DFT results

[RPBE] P diffusion along the Σ11 (113)[1-10] symmetric tilt grain boundary in fcc Cu (remark: the same calculation in r2SCAN missed its lab check): ΔE_seg (reference: most stable solute site in bulk Cu, negative = segregation favored) = -0.20 eV